First-principles data

Mg₂ZrPd₃ [P4/mmm, No. 123] by DFT-r2SCAN → ħω_p 4.81 eV, rms band velocity at the Fermi level 5.67 ×10⁵ m/s, electrical resistivity times electron MFP 13.4 ×10⁻¹⁶ Ω m², lowest Drude plasma frequency 4.60 eV, maximum Drude plasma frequency 4.91 eV, resistivity scaling figure of merit ρλ for the best axis 11.8 ×10⁻¹⁶ Ω m²
TlCuHgS₂ [P2/c, No. 13] by r2SCAN+rVV10 → effective electron mass at 15° to the [101̄] direction 0.11 m_0, electron mass parallel to the b-axis 0.50 m_0, effective electron mass at 11° to the [101] direction 1.0 m_0